Compound; Space group; Case; Method; Remark; Result
carbon interstitial (C_i) in the vicinity of the SiO2–4H-SiC(11-20) interface; -; 4.6 Å deep in a-SiO2 from interface 2, coordination 1 O + 1 Si (q = +2), 1 O + 2 Si (q = -2); HSE; one site in one model; "net spin moment (charge state -2) 0.00 μB; length of the C atom's shortest bond, to O (charge state -2) 1.464 Å; intrinsic atomic orbital (IAO) charge of the C atom (charge state -2) -0.88 e"
Ti2CN; No. 141; B at a vacancy trap on the N sublattice; r²SCAN; not checked against measurements; "log10 of the vacancies per host atom needed to trap half of the B (100 °C) -52.0; log10 of the vacancies per host atom needed to trap half of the B (400 °C) -29.0; log10 of the vacancies per host atom needed to trap half of the B (800 °C) -18.4"
amorphous indium gallium zinc oxide with an atomic ratio of In:Ga:Zn = 2:3:1; -; "O atom (bonded to 2 Ga and 1 Zn; 2.57 Å from the defect) at an O vacancy holding one H (charge +1; as H on metal; the missing O was bonded to 1 In and 2 Ga; nearest metals Ga at 1.6 Å, In at 2.5 Å, Ga at 2.8 Å, Ga at 2.8 Å and In at 3.2 Å)"; LAK on r2SCAN geometries; "such values missed their lab check; a learned potential made the glass; includes a lasting rearrangement of the glass"; quadrupole coupling C_Q of ¹⁷O 5.70 MHz
first transition state in the aqueous cleavage of the Si-O bond of Si(CH2CH2CF3)(OH)2-OSiH3 (a cluster model of a low-k film or a silane's monolayer) by H3PO4; -; "3 further explicit waters, etchant at 1 mol/L, associative path; at this point: Si-O forms and 2 H transfers"; B3LYP-D4/C-PCM; -; "Si-O distance (bond to the leaving group) 1.836 Å; magnitude of the imaginary frequency 519 cm-1; Si-O distance (forming bond) 1.920 Å; angle between the forming bond and the bond to the leaving group 173 degrees"
Si3N4 on polar-face Al0.25Ga0.75N; -; "N atom (bonded to 1 N at 1.53 Å and 2 Si at 1.81 to 1.86 Å; 0.0 Å from the defect's centre; 3.4 Å into the amorphous Si3N4 from the interface at the N face (000-1) of Al0.25Ga0.75N) at an N dangling bond (backed by two Si) (charge +1; 3.4 Å into the amorphous Si3N4 from the interface at the N face (000-1) of Al0.25Ga0.75N) in a stack"; r2SCAN ΔSCF on HSE06 geometries; "atoms' shifts narrowly missed their lab check; one small model of the interface; the defect has rebonded away from its first site; includes this model's interface dipole"; core-level N 1s binding-energy shift (relative to the mean line inside the Al0.25Ga0.75N without the defect) 1.93 eV
SiO2(101) (α-cristobalite, 4.9 single silanols/nm²); -; "band of the O-H stretch of hydrogen-bonded OH bonded to Si (the lower in wavenumber of 2 such; one mode per cell) at the reacting site after the step O-H* + SiMe3(OEt) → O-SiMe2(OEt)* + CH4, 1.6 nm² surface cell"; GGA-PBEsol; the product may have lower forms; mean length of the stretching bonds 0.997 Å
vacancy-compensated Ba-doped Pca2₁ Hf0.75Zr0.25O2, Ba on 6.25% of cation sites and vacancies on 3.12% of O sites; -; zero pressure, single Hf23Zr7Ba2O62 SQS realization, uniform (no nucleation or domain walls) switching via Pbcm with through-plane O displacement past the cations; r2SCAN+rVV10; -; "mean travel of the anions relative to the cations 0.644 Å; effective charge of an anion over its travel -2.05 e"
substitutional B on the Zn site at the 180° domain wall lying in the (21-30) plane of wurtzite ZnO; -; IDB* with kinks 2.5 u.c. apart, migration step = shift of the existing kinks, q = +1, A_wall = 89 Å² per defect; PBEsol on r2SCAN+rVV10 geometries; not checked against measurements; barrier for the same area of wall without the defect 0.482 eV
Ge(OH)F2–SiH3 molecule in water; -; unreacted, with the bond to be attacked shown as a dash; ωB97M-V/SMD//B3LYP-D4; -; "Ge-Si Wiberg bond order (bond to the leaving group) 0.90; intrinsic atomic orbital charge on the central Ge 1.45 e; intrinsic atomic orbital charge on the leaving Si 0.47 e; HOMO energy -11.091 eV; LUMO energy (may be a diffuse state) 0.636 eV"
heavily phosphorus-doped In2O3 (Ia-3) with 6.25% indium-site substitution (1.9×10²¹ cm⁻³); -; ordered array of neutral impurities, 6 nearest-neighbor O, pure host's r2SCAN lattice, local symmetry 2, spin-orbit coupling neglected; LAK on r2SCAN geometries; "the same calculation in HSE06 missed its lab check; the host is distorted throughout the cell"; "optical effective mass of the electrons 0.754 m_e; unscreened plasma energy 2.64 eV"
Al3Ir; No. 194; freestanding (0001) thin film (t = 1.16 nm), 9 atomic planes, both surfaces ending in Al 1.32 Å above the adjacent Al/Ir plane as cut, [1-100] transport direction, at 300 K; RPBE on rescaled r2SCAN geometries; not checked against measurements; "ballistic conductance per width (Fermi level shifted by -0.2 eV) 7.03 G₀/nm; ballistic conductance per width (Fermi level shifted by -0.1 eV) 6.66 G₀/nm; ballistic conductance per width (Fermi level shifted by +0.1 eV) 5.48 G₀/nm; ballistic conductance per width (Fermi level shifted by +0.2 eV) 5.17 G₀/nm"
intermediate of the gas-phase ligand exchange Ta(N(CH3)2)5 + SiH2Cl2 → Ta(N(CH3)2)4Cl + SiH2ClN(CH3)2; -; singlet spin state, old bonds retained alongside the new; r2SCAN-D4//ωB97X-D3(BJ); not checked against measurements; enthalpy at 298 K relative to the separated reactants -12.6 kJ/mol
Ni(CH2CHCH2)Cp adsorbed on Si-terminated NiSi2(111) precovered with 7.8 Cl per nm²; -; supercell area of 1.15 nm²; rev-vdW-DF2; -; "longest Ni-C bond length within the adsorbate 2.16 Å; longest C-C bond length within the adsorbate 1.44 Å"
Ag-for-N substitution in a suspended h-BN monolayer; -; -; dielectric-dependent range-separated hybrid r2SCAN; "the conduction band edge is a weakly bound state; such values missed their lab check"; "transition level below conduction band (+2/+1) 7.14 eV; transition level below conduction band (+1/0) 5.04 eV; transition level below conduction band (0/-1) 1.29 eV"
Ru solute at the CSL-matched Cu(111)‖W(110) interface; -; Cu site, d = 3.1 Å from interface, 1.11 nm²/solute atom, surface cells 10:8, twist θ = 5.3°, ε(W) = -0.3% and -2.3%; r²SCAN; "not checked against measurements; an idealized interface, with no sites tried inside the W"; segregation energy from a substitutional site in bulk Cu (negative if bound) 0.01 eV
Si dangling bond with two Si and one O back bonds near the Si(001)/SiO2 interface; -; 1.2 Å into the Si from interface 1, total charge 0, reaction: Si-H → bare Si + H on a nearby anion; RPBE; "one path at one site in one model; the products have a lower arrangement; the same calculation in HSE06 missed its lab check"; "reverse barrier 0.16 eV; reaction energy (final less initial state) 2.45 eV"
CuBr (110); -; reaction Cu* + Br* + CO(g) → Cu vacancy + CuBr(CO)(g) at a top Cu atom (originally bonded to 3 Br), 1.78 nm² supercell; r2SCAN+rVV10; "not checked against measurements; the whole slab distorted, so it may not be the real surface"; overall reaction energy per atom removed 0.65 eV
[Pb(C3H4N2)2(H2O)2]²⁺(aq); -; "distorted seesaw, singlet, ligand bound by 2 ring N, protonated at ring N ×2; ligand, in any protonation state: imidazole"; B3LYP-D4/C-PCM with no outer waters; -; highest harmonic wavenumber 3832 cm-1
Pt(CO)* → Pt* + CO* on the Pt(111) surface; -; -; optB88-vdW//rev-vdW-DF2; the same calculation in rev-vdW-DF2 missed its lab check; activation barrier from the adsorbed reactant 0.62 eV
reaction IrF6* → IrF5* + F* on Si-terminated IrSi(011) (axes b < a < c) precovered with 3.8 N(CH3)2 per nm²; -; supercell area of 1.57 nm²; harmonic transition-state theory on RPBE//rev-vdW-DF2; "the layer rearranges into a higher form than its reference, and a lower one may exist; any barrier to entering the layer is left out; may be too fast, as any rise to the separated fragments isn't counted"; log10 of the reaction probability per collision from the gas (300 °C, if the layer doesn't block it) 0.0
manganese at the (11-24)[1-100] symmetric tilt grain boundary in hcp ruthenium; -; segregation site: most compressed Ru, boundary area per solute atom = 0.65 nm²; r²SCAN; this method missed its lab check; segregation energy from a substitutional site in bulk Ru (negative if bound) -0.11 eV
partially F-terminated AlN(0001) (three F to every four top Al atoms); -; "surface Al atom (bonded to F and 3 N; 1.7 Å below the adsorbate-free surface's top heavy atom) beside intact adsorbed EtSH, θ = 1.00 nm⁻²"; r2SCAN ΔSCF on r2SCAN+rVV10 geometries; "its lab check passed, but had no case like this; the slab has an unscreened polarization field; the slab's own field lowers the top's lines by roughly 0.55 eV against the substrate's; its calibration, in a metal, may not carry over; a bond of the surface opens"; core-level Al 2p3/2 binding energy (from the vacuum level of the adsorbate-free surface, calibrated to one measured line) 79.63 eV
aluminum antimonide (AlSb); No. 216; vanadium substitutional on Al; DD-RSH-CAM; -; "distance from the V atom to its nearest neighbour, Sb (charge 0) 2.70 Å; displacement of the V atom from the lattice site (charge 0) 0.10 Å; distance from the V atom to its nearest neighbour, Sb (charge -1) 2.74 Å; displacement of the V atom from the lattice site (charge -1) 0.14 Å"
H atom transfer from adsorbed CH2C(O)CHCCH to the Al-terminated NiAl(100) surface, leaving CH2C(O)CHCC*; -; -; harmonic transition-state theory on r2SCAN+rVV10//rev-vdW-DF2; the same calculation in rev-vdW-DF2 missed its lab check on barriers; "log10 of the forward rate constant in s⁻¹ (200 °C) 0.4; log10 of the forward rate constant in s⁻¹ (300 °C) 2.7; log10 of the forward rate constant in s⁻¹ (400 °C) 4.3; log10 of the backward rate constant in s⁻¹ (300 °C, per site at unit coverages) 4.7"